monoclinic HfO2 (P21/c), interstitial Co, net spin 2 μB at charge +3 and 1 μB at charge +2; r2SCAN + one-dimensional multiphonon theory with HSE06 coupling (remark: the host also self-traps holes; the repulsion is overstated; such values missed their lab check badly, and real capture can be far faster); hole capture cross section by direct multiphonon emission at 300 K for the defect in charge state +2: 2.6e-20 cm²
COOH(ads) on O-precovered Ru(0001) with an O areal density of 11.8 × 10^14 cm⁻², surface cell area 1.02 nm²; optB88-vdW//rev-vdW-DF2 (remark: the same calculation in rev-vdW-DF2 missed its lab check on clean surfaces); formation energy E_f with respect to gaseous H₂O, CH₄ and H₂: 1.76 eV; change in adsorption energy relative to the clean surface (positive = weaker binding): 0.80 eV
P in place of one Si atom 0.3 Å below the Si-terminated C49-TiSi2(021) surface, axes a < c < b; RPBE on rescaled rev-vdW-DF2 geometries (remark: the same calculation in rev-vdW-DF2 missed its lab check on pure metals; the real surface would probably be partly covered by its own adatoms); substitution energy E_sub with PH₃ gas minus 3/2 H₂ as the P reservoir and solid Si as the Si reservoir: -0.77 eV; solute segregation energy (zero at the corresponding site 5.1 Å deep, negative where this site is more stable): -0.86 eV
amorphous In-Ga-Zn-O (In:Ga:Zn = 2:1:1), O atom (bonded to 1 In and 3 Zn at 2.00 to 2.11 Å), quenched, defect-free, sample ID 3; r2SCAN with semicore states (remark: such values missed their lab check; a learned potential made the glass; the sign means little, as η is near 1); NQCC C_Q for ¹⁷O: 2.59 MHz